Computed values

Within r2SCAN+rVV10, the PBrCl4 (100) surface in P4/nmm is found to have a surface energy of 0.16 J/m2.
Within DFT-r2SCAN, the KIn3 (112) surface in I-4m2 is found to have a surface energy of 0.40 J/m2.
Within DFT-r2SCAN, the Mn2CrTeS2 (021) surface in Ibam is found to have a surface energy of 0.44 J/m2.
the Ti4CrMnInAl (01-18) surface in R3m was studied in DFT-r2SCAN, where its surface energy equals 1.82 J/m2.
the Cs10Rb2TiPb5Sn3S4 (01-3) surface in P-1 was studied in r2SCAN+rVV10, where its surface energy equals 0.26 J/m2.
Within DFT-r2SCAN, the KBa2RuNb2O9 (10-13) surface in P63/mmc (remark: perhaps lowered by a distortion) is found to have a surface energy of 1.17 J/m2.
The (101) surface of BaYCu2O5 in P4/mmm was studied in DFT-r2SCAN, where its surface energy equals 1.06 J/m2.
the Ca3Sc2O6 (11-20) surface in R-3c was studied in DFT-r2SCAN, where its surface energy equals 1.01 J/m2.
Within DFT-r2SCAN, the ZrMn4Si2 (210) surface in P42/mnm is found to have a surface energy of 1.97 J/m2.
Within r2SCAN+U, the La3MoO6 (11-20) surface in R-3 (remark: may be polar) is found to have a surface energy of 1.14 J/m2.
Within DFT-r2SCAN, the NbMn2 (11-22) surface in P63/mmc is found to have a surface energy of 2.28 J/m2.
the Cr6PdGa4 (001) surface in I4/mmm was studied in DFT-r2SCAN, where its surface energy equals 1.28 J/m2.
A (10-1) slab of CaB2O4 (calcium metaborate) in P21/c was studied in DFT-r2SCAN, where its surface energy equals 1.04 J/m2.
The (111) surface of K3AsTeS3 in Pnma was studied in DFT-r2SCAN (remark: perhaps lowered by a distortion), where its surface energy equals 0.21 J/m2.
the Be4SiN4 (110) surface in P-43m was studied in DFT-r2SCAN, where its surface energy equals 2.06 J/m2.
A (0001) slab of LaYO3 (lanthanum yttrium oxide) in R-3 was studied in DFT-r2SCAN, where its surface energy equals 1.03 J/m2.
The (010) surface of HBO2 in Pca21 was studied in DFT-r2SCAN, where its surface energy equals 0.35 J/m2.
The (041) surface of W2MnB2 in Cmmm was studied in DFT-r2SCAN, where its surface energy equals 3.08 J/m2.
The (11-20) surface of Ac3BiS3 in R3c was studied in r2SCAN+rVV10, where its surface energy equals 0.95 J/m2.
Within DFT-r2SCAN, a (10-10) slab of CsAu (cesium auride) in P63/mmc is found to have a surface energy of 0.09 J/m2.
Within DFT-r2SCAN, the Co2CuGa4 (110) surface in P4/mmm is found to have a surface energy of 1.28 J/m2.
Within r2SCAN+rVV10, the Rb2HgP (01-12) surface in R-3m is found to have a surface energy of 0.34 J/m2.
the TlInO2(OH)2 (100) surface in Pm was studied in r2SCAN+rVV10 (remark: may be polar), where its surface energy equals 0.95 J/m2.
the Fe11Co2Rh3 (211) surface in Pm-3m was studied in DFT-r2SCAN, where its surface energy equals 2.63 J/m2.
the GeSe2S (101) surface in P-1 was studied in DFT-r2SCAN, where its surface energy equals 0.05 J/m2.
the LiAlSnSe4 (112) surface in I-4 was studied in DFT-r2SCAN, where its surface energy equals 0.55 J/m2.
the Cs5CI4 (21-1) surface in P-1 was studied in DFT-r2SCAN, where its surface energy equals 0.13 J/m2.
Within DFT-r2SCAN, the Mn2FeBe (112) surface in Imm2 is found to have a surface energy of 2.02 J/m2.
Within DFT-r2SCAN, the RbAgF3 (310) surface in Pm-3m is found to have a surface energy of 0.46 J/m2.
Within r2SCAN+U, a (100) slab of MnFe2O4 (manganese ferrite) in Imma is found to have a surface energy of 1.18 J/m2.
Within DFT-r2SCAN, the (312) surface of Nb6WBi in Pm-3 is found to have a surface energy of 2.27 J/m2.
A (010) slab of SrZrO3 (strontium zirconate) in Imma was studied in DFT-r2SCAN, where its surface energy equals 1.23 J/m2.